orthorhombic CuGeO₃ [Pmma], +0.5% biaxial strain in the (001) plane | PBEsol+SOC (remark: not the ground state) | maximum atom-resolved spin moment 0.613 Bohr magnetons | highest atom-resolved orbital moment mL in absolute value 0.058 Bohr magnetons
CrSbF₆ [R3̄], +1.5% shear strain between [1-100] and [0001] | HSE06 | maximum atom-resolved spin moment 2.596 Bohr magnetons | E(ε) − E(0) 0.333 meV per atom | shear stress τ 0.503 GPa
NiZrO₃ [R3̄] | LDA | maximum atom-resolved spin moment 1.512 Bohr magnetons
Sn2MnTe4 [C2/m] | HSE06 (remark: doubtful: it relaxed to a cell whose proportions differ from the given one's by over 8%) | maximum atom-resolved spin moment 4.681 Bohr magnetons
MoO₂ [Fm3̄m] | r2SCAN | maximum atom-resolved spin moment 1.458 Bohr magnetons
NiC₂N₂SeS [Cm], +3% uniaxial strain along [010], other dimensions held | HISS | maximum atom-resolved spin moment 1.632 Bohr magnetons
NiSiO₃ [R3̄], -0.75% uniaxial strain along [0001] | PBEsol | maximum atom-resolved spin moment 1.572 Bohr magnetons | E(ε) − E(0) 0.466 meV per atom | uniaxial stress (tension positive) -2.292 GPa
MnSe [Cmc21] | B3PW91 | maximum atom-resolved spin moment 4.354 Bohr magnetons